CaGa<sub>2</sub>Pt<sub>2</sub> in No. 139 | DFT-r2SCAN | imaginary part of the interband dielectric function at 0.5 eV: 45 | imaginary part of the interband dielectric function at 0.75 eV: 49 | imaginary part of the interband dielectric function at 1 eV: 33 | imaginary part of the interband dielectric function at 1.25 eV: 29 | imaginary part of the interband dielectric function at 1.5 eV: 28 | imaginary part of the interband dielectric function at 2 eV: 14
pyrochlore O<sub>7</sub>Pr<sub>2</sub>Sn<sub>2</sub> | r²SCAN shifted to the HSE06 gap (remark: 4f levels left out) | long-wavelength refractive index: 1.98 | ε<sub>∞</sub>: 3.91 | n(589 nm): 2.01 | Abbe number (ν<sub>d</sub>): 38 | direct-transition absorption onset at α = 1 × 10⁴ cm⁻¹: 4.90 eV | calculated offset of the absorption onset above the band gap: 0.51 eV
InSrZn in No. 12 | DFT-r2SCAN | bulk modulus: 41 GPa
CaTaO$_{2}$N in I4/mcm, no. 140 | DFT-r2SCAN | bulk modulus: 201 GPa